Simulation summary

At the DFT-HSE06 level, the (11-20) surface of GaAlF6 (R-3) (ending in 2 F over F, from the bulk band edges) shows an IP of 13.7 eV.
According to DFT-HSE06, ordered Mg0.5Hg0.5Se(10-14) (No. 160) (outermost layer a half-occupied layer of MgHg, subsurface Se, from the bulk band edges) has an IP of 6.5 eV.